{"compound": "tetragonal Cu2NiPd3", "space_group": "P4/mmm, no. 123", "system": "(110)-oriented surface, 6.2 Å film", "method": "DFT (PBEsol)", "density of states within about 0.2 eV of the Fermi level [states/eV per atom]": 0.981, "spin polarisation near the Fermi level [%]": -61.52, "largest spin moment on one atom [μB]": 0.997}